TiCrIr6 (space group P-6m2), Au substituting for Ir (site 2 of 2), 1 in 18 / DFT (r2SCAN) / substitution energy 1.35 eV
Ga5Fe (space group I4/mcm, no. 140), substitutional aluminum impurity at the iron site, substituted fraction x = 1/8 / DFT (r2SCAN) / substitution energy 0.84 eV
Al4Pd3Y2Mg (space group P-4m2, no. 115), substitutional copper impurity at the palladium site (8-fold site), substituted fraction x = 1/12 / r2SCAN+SOC (remark: doubtful: it includes the strain energy of another functional's geometry) / substitution energy 1.46 eV
ZnIn2VO6 (space group P1), F substituting for O (site 3 of 6), 1 in 18 / DFT-PBEsol / substitution energy -0.34 eV
HgCuAgGeS4 (space group I-4, no. 82), substitutional zinc impurity at the copper site, substituted fraction x = 1/4 / MACE-MPA-0 (machine-learned potential) / substitution energy -0.61 eV
Hf4S5Te3 (space group Pm, no. 6), substitutional selenium impurity at the tellurium site (site 3 of 3), substituted fraction x = 1/6 / PET-OMat-S (machine-learned potential) (remark: doubtful: it includes the strain energy of another functional's geometry) / substitution energy -0.76 eV
Zr5Sb3As (space group P6_3/mcm, no. 193), substitutional lead impurity at the antimony site, substituted fraction x = 1/12 / DFT-PBEsol / substitution energy 0.80 eV
SnGaMg6 (space group P4/mmm, no. 123), substitutional arsenic impurity at the tin site, substituted fraction x = 1/8 / hybrid DFT (HSE06) (remark: doubtful: it includes the strain energy of another functional's geometry) / substitution energy -0.30 eV
AuCu4Sn (space group F-43m), Ga substituting for Sn, 1 in 4 / PET-OMAD-S (machine-learned potential) / substitution energy 0.02 eV
InPt3 (space group C2/m, no. 12), substitutional tin impurity at the indium site, substituted fraction x = 1/8 / DFT (r2SCAN) / substitution energy 0.37 eV
L12 Fe3Pt (space group Pm-3m), Bi substituting for Fe, 1 in 24 / DFT-PBEsol (remark: doubtful) / substitution energy 1.22 eV
In3AgAs2S2 (space group P-4m2, no. 115), substitutional selenium impurity at the arsenic site, substituted fraction x = 1/8 / r2SCAN+rVV10 / substitution energy 0.08 eV
Sr2CaInN (space group P4/mmm), Zr substituting for Sr, 1 in 16 / r2SCAN+SOC (remark: doubtful: it includes the strain energy of another functional's geometry) / substitution energy -1.47 eV
Zr2S3Te (space group C2/m, no. 12), substitutional arsenic impurity at the sulfur site (site 2 of 3), substituted fraction x = 1/18 / rev-vdW-DF2 (remark: doubtful: it includes the strain energy of another functional's geometry) / substitution energy 2.18 eV
CuYBC (space group P4/nmm, no. 129), substitutional manganese impurity at the copper site, substituted fraction x = 1/8 / DFT (r2SCAN) / substitution energy 0.37 eV
Ga2Mo2C (space group P6_3/mmc, no. 194), substitutional iridium impurity at the molybdenum site, substituted fraction x = 1/16 / DFT (r2SCAN) (remark: doubtful) / substitution energy 1.03 eV
Nb2ZrHfN4 (space group P3m1, no. 156), substitutional bismuth impurity at the niobium site (site 1 of 2), substituted fraction x = 1/8 / mBEEF (remark: doubtful: it includes the strain energy of another functional's geometry) / substitution energy 6.45 eV
AlCuNiCo (space group F-43m, no. 216), substitutional tin impurity at the aluminum site, substituted fraction x = 1/8 / PET-MAD-S 1.6 (machine-learned potential) / substitution energy 1.28 eV
SnPdSc (space group P-62c, no. 190), substitutional nickel impurity at the palladium site (10-fold site), substituted fraction x = 1/12 / PET-OMat-S (machine-learned potential) / substitution energy 0.79 eV
Ti3O4 (space group I4/mmm, no. 139), substitutional sulfur impurity at the oxygen site (4-fold site), substituted fraction x = 1/20 / DFT (LDA) (remark: doubtful: it includes the strain energy of another functional's geometry) / substitution energy 4.49 eV
V8Zn (space group I4/mmm), Mo substituting for V (next to 12 V and 2 Zn), 1 in 24 / hybrid DFT (HSE06) (remark: doubtful: the cells may differ in a second way, such as a distortion that only some of them made, so their differences needn't come from the stated change) / substitution energy -0.09 eV
In3Pd2Sc3 (space group P-62m, no. 189), substitutional lead impurity at the indium site, substituted fraction x = 1/9 / vdW-DF2 (remark: doubtful: it includes the strain energy of another functional's geometry) / substitution energy 0.28 eV
Ni4PtFe3 (space group I4/mmm, no. 139), substitutional gallium impurity at the platinum site, substituted fraction x = 1/4 / DFT-PBEsol / substitution energy -0.23 eV
SrV2O6 (space group C2/m), K substituting for Sr, 1 in 6 / r2SCAN+D3(BJ) (remark: doubtful: it includes the strain energy of another functional's geometry) / substitution energy 5.33 eV